Calculations on the gas-phase reaction Mo(CO)5 + Si(NH2)(OSiH3)3 → MoH(NHSi(OSiH3)3)(CO)5 (second reactant: a molecular model of an amino group on oxide; surface modeled: silicon oxynitride) with PW6B95-D3(BJ)//ωB97X-D3(BJ) (remark: not checked against measurements; the pair has a much lower bound form, so the molecule may stay on the site instead; the path may end in a higher isomer of the product) yield a heat of reaction ΔH at 298 K of 22.1 kJ/mol.

Calculations on the gas-phase protolysis ReF6 + HN(CH3)2 → Re(N(CH3)2)F5 + HF with PW6B95-D3(BJ)//ωB97X-D3(BJ) (remark: the same calculation in ωB97M-V missed its lab check on transition metals' reaction enthalpies; strong spin-orbit coupling is left out) yield a heat of reaction ΔH at 298 K of -85.2 kJ/mol.

With ωB97M-V//ωB97X-D3(BJ), we obtain for the protolytic elimination of HF from RhF$_5$I + HI to form RhF$_4$I$_2$ in the gas phase (remark: this method missed its lab check on transition metals' reaction enthalpies; spin-contaminated; a ground state's spin is unsure; a species has a lower, rearranged form) a heat of reaction ΔH at 298 K of -175.6 kJ/mol, a reaction Gibbs free energy (T = 100 °C, p = 1 bar) of -176.4 kJ/mol, a reaction Gibbs free energy (T = 200 °C, p = 1 bar) of -176.2 kJ/mol, a reaction Gibbs free energy (T = 300 °C, p = 1 bar) of -175.8 kJ/mol and a reaction Gibbs free energy (T = 400 °C, p = 1 bar) of -175.5 kJ/mol.

With PBE0-D3(BJ)//ωB97X-D3(BJ), we obtain for the gas-phase reaction MoCp2 + SiH(OSiH3)3 → MoH(Si(OSiH3)3)Cp2 (second reactant: a molecular model of a hydride; surface modeled: silica) (remark: not checked against measurements) a heat of reaction ΔH at 298 K of -167.0 kJ/mol.

With r²SCAN-D4//ωB97X-D3(BJ), we obtain for Co(CH$_2$CHCH$_2$)(CO)$_3$ + Si$_2$Cl$_6$ → Co(SiCl$_3$)(CO)$_3$ + SiCl$_3$CH$_2$CHCH$_2$ (silylation, gas phase) (remark: not checked against measurements; an atom bridges the metal and another atom in the product) a heat of reaction ΔH at 298 K of 7.5 kJ/mol.

With PBE0-D3(BJ)//ωB97X-D3(BJ) (ωB97X-V for some structures), we obtain for the gas-phase protolysis Ru(Me-amd)2(CO)2 + HI → Ru(Me-amd)I(CO)2 + HMe-amd (HMe-amd: N,N'-dimethylacetamidine, Me-amd: N,N'-dimethylacetamidinate) (remark: the same calculation in ωB97M-V missed its lab check on transition metals' reaction enthalpies) a heat of reaction ΔH at 298 K of -13.8 kJ/mol.

Calculations on the gas-phase protolysis Rh(C2H4)2(acac) + PH3 → Rh(C2H4)2(PH2) + Hacac (Hacac: acetylacetone (enol), acac: acetylacetonate) with PBE0-D3(BJ)//ωB97X-D3(BJ) (remark: the same calculation in ωB97M-V missed its lab check on transition metals' reaction enthalpies) yield a heat of reaction ΔH at 298 K of 62.3 kJ/mol.

Calculations on the bimolecular gas-phase abstraction step F + Ta(CH$_3$)$_3$Cl$_2$ → Ta(CH$_2$)(CH$_3$)$_2$Cl$_2$ + HF with PBE0-D3(BJ)//ωB97X-D3(BJ) (remark: the same calculation in ωB97M-V missed its lab check on transition metals' reaction enthalpies) yield a heat of reaction ΔH at 298 K of -156.4 kJ/mol.

Calculations on the exchange reaction RuCl2(CO)3(g) + Zn(C2H5)2(g) → Ru(C2H5)Cl(CO)3(g) + Zn(C2H5)Cl(g) with CCSD(T)//ωB97X-D3(BJ) (remark: not checked against measurements) yield a heat of reaction ΔH at 298 K of -123.4 kJ/mol.

Calculations on the gas-phase protolysis SiF4 + CH3SH → SiF3SCH3 + HF with ωB97M-V//ωB97X-D3(BJ) yield a heat of reaction ΔH at 298 K of 88.2 kJ/mol, a reaction Gibbs free energy (T = 100 °C, p = 1 bar) of 88.8 kJ/mol, a reaction Gibbs free energy (T = 200 °C, p = 1 bar) of 89.2 kJ/mol, a reaction Gibbs free energy (T = 300 °C, p = 1 bar) of 89.5 kJ/mol and a reaction Gibbs free energy (T = 400 °C, p = 1 bar) of 89.7 kJ/mol.

With ωB97M-V//ωB97X-D3(BJ), we obtain for the homogeneous gas reaction in which SiBr$_4$ and GeH$_4$ swap ligands to yield SiHBr$_3$ and GeH$_3$Br (remark: not checked against measurements) a heat of reaction ΔH at 298 K of 6.8 kJ/mol, a reaction Gibbs free energy (T = 100 °C, p = 1 bar) of -5.2 kJ/mol, a reaction Gibbs free energy (T = 200 °C, p = 1 bar) of -8.7 kJ/mol, a reaction Gibbs free energy (T = 300 °C, p = 1 bar) of -12.4 kJ/mol and a reaction Gibbs free energy (T = 400 °C, p = 1 bar) of -16.0 kJ/mol.

With PBE0-D3(BJ)//ωB97X-D3(BJ), we obtain for the gas-phase ligand exchange Sn(CH3)4 + Si(CH3)3(N(CH3)2) → Sn(N(CH3)2)(CH3)3 + Si(CH3)4 (remark: not checked against measurements) a heat of reaction ΔH at 298 K of 36.0 kJ/mol.